We ran HSE06 hybrid DFT on the arsenic–phosphorus complex (As_Si–P_Si) in alpha-quartz silica (P3_221) (charge +1, spin 1/2, about C1 symmetry, nucleus: O with 1 Si at 1.65 Å and 1 As at 1.78 Å, 1.78 Å from the atom with the most spin) (remark: this charge is never the stable one) and found that its isotropic ¹⁷O hyperfine coupling a is -60.2 MHz, its axial ¹⁷O hyperfine coupling b (A∥ = a + 2b) is -42.8 MHz, its quadrupole coupling eQVzz/h of ¹⁷O is -6.48 MHz, its field-gradient asymmetry η is 0.80, its net spin on the atom (in its Voronoi cell) is 0.235 electrons and its net s spin on the atom (in its PAW sphere) is 0.008 electrons.
We ran DD-PBE0 on HSE06 geometries on a ruthenium interstitial (Ru_i) in monoclinic hafnium oxide (charge +3, spin 1/2, about Ci symmetry, nucleus: O with 1 Ru at 2.01 Å and 3 Hf at 2.13 to 2.22 Å, 2.01 Å from the atom with the most spin, mean of 2 alike) and found that its isotropic ¹⁷O hyperfine coupling a is -2.93 MHz, its axial ¹⁷O hyperfine coupling b (A∥ = a + 2b) is -6.85 MHz, its quadrupole coupling eQVzz/h of ¹⁷O is -4.09 MHz and its net spin on the atom (in its Voronoi cell) is 0.035 electrons.